Simulation summary

compound, symmetry, theory, shortest nearest-neighbor distance [angstrom]
Na4GaI5, No. 12, HSE06 hybrid DFT, 3.242